ilmenite-type CaSnO3 / DFT-r2SCAN / ω_max 650 1/cm / highest zone-centre LO frequency 650 1/cm / ⟨ωph⟩ 346 1/cm / Debye temperature from the mean phonon frequency 664 K / widest phononic band gap 38 1/cm / vibrational energy at 0 K 64.4 meV/atom